DFT results

transition-state theory on HSE06-D3(BJ)//r2SCAN+rVV10 predicts that HfCl4 adsorbed on a full inhibitor layer of butyl(dimethylamino)dimethylsilane (bound by SiMe2(nBu)(NMe2) + H* → SiC6H15* + C2H7N; 2.5 per nm²), less one molecule per cell, on a-HfO₂ with a surface OH coverage of 6.7 per nm² (in-plane cell area 1.19 nm²) (remark: not checked against measurements; one patch of a glass that a learned potential made; with estimated vibrations) has an Arrhenius desorption activation energy of the intact molecule at 250 °C of 1.71 eV, a log10 of the molecular desorption rate constant in s⁻¹ at 150 °C of -2.9, a log10 of the molecular desorption rate constant in s⁻¹ at 250 °C of 1.1 and a log10 of the molecular desorption rate constant in s⁻¹ at 350 °C of 3.7.